DFT results

KBr (R-3m), Te substituting for Br, under -2.4% of biaxial strain in the (111) plane, 1 in 16 | PBE | substitutional energy 3.3 eV
Na2Re2AsP (P4mm, #99), Se substituting for P, +3% (001) epitaxial strain, dopant fraction 1/4 | PET-OMat-S (machine-learned potential) | substitutional energy 0.7 eV
Ge5C (I-4m2, #119), Al substituting for C, 1 in every 5 substituted | r2SCAN | substitutional energy -2.9 eV
cobalt nickel silicide (CoNiSi4) (P4/mmm, #123), Ga substituting for Co, 1 in every 4 substituted | MACE-MPA-0 (machine-learned potential) | substitutional energy 3.5 eV
tetragonal SrHfO3 (I4/mcm, #140), P substituting for O (6-fold site), 1 in every 18 substituted | SevenNet-0 (machine-learned potential) | substitutional energy 6.8 eV
ordered Ge1.5Si1.5C (P3m1, #156), Al substituting for Si (site 2 of 3), 1 in every 12 substituted | LDA (remark: doubtful: it includes the strain energy of another functional's geometry) | substitutional energy -1.5 eV
SiPCl (P1, #1), Te substituting for Cl, 1 in every 10 substituted | revPBE+D3(BJ) (remark: doubtful: it includes the strain energy of another functional's geometry) | substitutional energy 1.5 eV
intermetallic TiNbW2Al12 (Fmmm, #69), Hg substituting for Al (next to 8 Al, 1 Nb, 1 Ti and 2 W), 1 in every 24 substituted | PBE (remark: doubtful: it includes the strain energy of another functional's geometry) | substitutional energy 1.1 eV
intermetallic MgAl3 (Cmmm, #65), Pb substituting for Al (next to 8 Al and 4 Mg), 1 in every 24 substituted | PBEsol | substitutional energy 0.6 eV
In3GaAs3Bi (Amm2), Se substituting for As (next to 2 Ga and 2 In), 1 in 12 | PET-OMat-S (machine-learned potential) | substitutional energy -0.4 eV
KHgSb (P-6m2), In substituting for Hg, 1 in 8 | r2SCAN (remark: doubtful: it includes the strain energy of another functional's geometry) | substitutional energy 0.5 eV
GeSn2N4 (Pm, #6), S substituting for N (site 8 of 8), 1 in every 16 substituted | LDA (remark: doubtful: it includes the strain energy of another functional's geometry) | substitutional energy 1.3 eV
ordered Ga1.5Al0.5O3 (R3, #146), Hg substituting for Ga (site 3 of 3), 1 in every 12 substituted | PBEsol | substitutional energy 6.3 eV
V2N3 (P-3m1), Mo substituting for V, 1 in 14 | PBE (remark: doubtful: it includes the strain energy of another functional's geometry) | substitutional energy 1.2 eV
MoSTe (P-3m1, #164), Sb substituting for Te, 1 in every 8 substituted | PET-MAD-S 1.6+D3(BJ) (machine-learned potential) | substitutional energy 0.4 eV
tungsten carbide (W2C) (P-31m, #162), S substituting for C (site 1 of 2), 1 in every 9 substituted | AM05 (remark: doubtful: it includes the strain energy of another functional's geometry) | substitutional energy 2.3 eV
D022 TaAl3, Hf substituting for Ta, 1 in every 9 substituted | PBEsol | substitutional energy -0.3 eV
molybdenum aluminum silicide (Mo6AlSi) (Pm-3, #200), As substituting for Si, 1 in every 4 substituted | PET-OMat-S (machine-learned potential) | substitutional energy 0.8 eV
δ3-MoN, Sn substituting for Mo (site 2 of 2), 1 in every 16 substituted | LDA (remark: doubtful: it includes the strain energy of another functional's geometry) | substitutional energy 5.4 eV
WMoTeSe3 (P1), Sb substituting for Se (site 3 of 6), 1 in 12 | rVV10 | substitutional energy 1.8 eV
tetragonal MoGe2, Pb substituting for Mo, +1% (001) epitaxial strain, dopant fraction 1/9 | PBE (remark: doubtful: it includes the strain energy of another functional's geometry) | substitutional energy 4.9 eV
NbO (Pm-3m), Sb substituting for Nb, 1 in 12 | PET-OMAD-S (machine-learned potential) | substitutional energy 3.8 eV
NbSi2C3 (P3m1), B substituting for C (next to 1 Nb and 3 Si), 1 in 12 | RPBE (remark: doubtful: it includes the strain energy of another functional's geometry) | substitutional energy 0.9 eV
ZnS (R3m), Ga substituting for Zn (site 3 of 4), 1 in 16 | PBE (remark: doubtful: it includes the strain energy of another functional's geometry) | substitutional energy 1.4 eV